Computed values

cubic CsTlCl3 (space group Fm-3m) | LDA | electron effective mass: 0.21 m_e
MgSc2GeO6 (space group No. 14), under an applied pressure of 5 GPa | r2SCAN+D3(BJ) | electron effective mass: 1.84 m_e
ZnHf2O5 (space group No. 63) | LAK | electron effective mass: 0.47 m_e
ordered Ge1.5Si1.5N4 (space group No. 6), +0.8% (010) biaxial strain | LDA | electron effective mass: 0.43 m_e
mercuric iodide (HgI2), two-dimensional crystal | PBEsol | electron effective mass: 0.43 m_e
GaAlN2 (space group P3m1) | r2SCAN | electron effective mass: 0.25 m_e
Mn2SnMoO7 (space group Cm), +1% biaxial strain in the (001) plane | LDA (remark: doubtful: the gap is so narrow that the bands may be inverted) | electron effective mass: 1.58 m_e
Sr2SnZrO6 (space group Amm2), at 4 GPa | vdW-DF-C09 | electron effective mass: 0.31 m_e
ScSbO3 (space group No. 160) | LDA | electron effective mass: 0.63 m_e
ordered Ge0.25Si0.75O2 (space group No. 10) | GLLB-SC | electron effective mass: 0.50 m_e
Sr2LaRuO6 (space group No. 148), +3% (11-20) biaxial strain | vdW-DF (remark: doubtful) | electron effective mass: 0.82 m_e
AgBiNb2O6 (space group No. 25) | LAK | electron effective mass: 0.44 m_e
In6P5As (space group No. 21) | PBEsol | electron effective mass: 0.03 m_e
ordered In0.5Ga0.5P0.5As0.5 (space group No. 24) | PBEsol | electron effective mass: 0.03 m_e
Sc2GaN3 (space group No. 71) | LAK | electron effective mass: 0.44 m_e
ordered Ge0.5Si0.5O2 (space group No. 5), (001)-plane biaxial strain: +1.6%, cell clamped out of plane | LDA | electron effective mass: 0.55 m_e